Simulation summary

[PBEsol+SOC] SrPt2CuGa [I-4m2]: E_f = -0.54 eV atom⁻¹